| Formula | Space group | Theory | G [GPa] | Young's modulus E [GPa] |
|---|---|---|---|---|
| monoclinic Zr2Se3 | No. 12 | r²SCAN+rVV10 | 44 | 110 |